Computed values

Calculations on tetragonal La₂Pd₃ZnSb₄ [P4̄m2] with DFT (r2SCAN) yield a shortest Pd–Sb distance of 2.60 Å, a shortest Zn–Sb distance of 2.72 Å and a shortest La–Sb distance of 3.45 Å.
With DFT (r2SCAN), we obtain for orthorhombic TmMnGe [Pnma] an abs(CQ) for Ge of 23.8 MHz and a highest ν_NQR(Ge) of 3.95 MHz.
With DFT (r2SCAN), we obtain for Sm2Mo4O15 [P-1] a shortest Mo–O distance of 1.72 Å and a shortest Sm–O distance of 2.31 Å.
Calculations on monoclinic NaPuO₄ [P2₁/c] with DFT (r2SCAN) yield a computed minimum direct band gap of 1.80 eV and a computed band gap with SOC of 1.09 eV.
Calculations on Nb3CuAl3Si2 [P-62m] with DFT (r2SCAN) yield a shortest Cu–Al distance of 2.43 Å, a shortest Al–Si distance of 2.51 Å and a shortest Nb–Si distance of 2.67 Å.
With DFT (r2SCAN), we obtain for monoclinic Sr₂GdRuO₆ [C2/m] a Pugh's ratio B/G of 2.69, a longitudinal elastic wave velocity (vl) of 5.90 km s⁻¹, a transverse speed of sound of 2.94 km s⁻¹, an average speed of sound of 3.30 km s⁻¹, a ΘD of 408 K and a κL,min of 1.1 W/mK.
Calculations on CaScPt2Al [I-4m2] with DFT (r2SCAN) yield an interband contribution to ε2 at 0.5 eV of 57, an interband contribution to ε2 at 0.75 eV of 23, an interband contribution to ε2 at 1 eV of 19, an interband contribution to ε2 at 1.25 eV of 25, an interband contribution to ε2 at 1.5 eV of 16 and an interband contribution to ε2 at 2 eV of 11.
With DFT (r2SCAN), we obtain for orthorhombic Zr₃IrC [Cmcm] an interband contribution to ε2 at 3 eV of 12 and an interband contribution to ε2 at 5 eV of 11.
Calculations on monoclinic MnScF₅ [C2/c] with r2SCAN+U (remark: elastically unstable) yield an elastic constant C11 of 160 GPa, an elastic constant C12 of 16.0 GPa, an elastic constant C13 of 58.7 GPa, an elastic constant C22 of 125 GPa, an elastic constant C23 of 42.0 GPa and an elastic constant C33 of 117 GPa.
With hybrid DFT (HSE06), we obtain for orthorhombic TbYbS₃ [Cmcm] (remark: 4f levels left out) a computed band gap of 1.61 eV.
Calculations on hexagonal Hf₆RhAl₂ [P6̄2m] with DFT (r2SCAN) yield a N_5d(EF) of Hf in states/(eV·Hf atom) of 0.99, a N_4d(EF) of Rh in states/(eV·Rh atom) of 0.35 and a N_3p(EF) of Al in states/(eV·Al atom) of 0.27.
With DFT (r2SCAN), we obtain for tetragonal Ni₄Pt₄Cu [I4/mmm] a mean ε2 over 800–2500 nm (interband only, no Drude term) of 52.
Calculations on tetragonal BaZn₂SnBi [P4/nmm] with r2SCAN+rVV10 yield an interband contribution to ε2 at 3 eV of 18 and an interband contribution to ε2 at 5 eV of 6.0.
With DFT (r2SCAN), we obtain for orthorhombic SrIn₄Ge₂ [Cmmm] an In 5s orbital occupancy per atom of 1.3, an EF-referenced center of mass of the occupied In 5s partial DOS of -4.66 eV, an In 5p orbital occupancy per atom of 1.8, an EF-referenced center of mass of the occupied In 5p partial DOS of -3.73 eV, a Ge 4s orbital occupancy per atom of 1.5 and an EF-referenced center of mass of the occupied Ge 4s partial DOS of -8.20 eV.
Calculations on MnCl4 [P2/c] with r2SCAN+U+rVV10 yield a magnetic moment per atom of 0.60 μ_B/atom.
With r2SCAN+rVV10, we obtain for tetragonal Rb₄US₅ [I4/m] an energy offset between the first and second valence bands of 0.45 eV.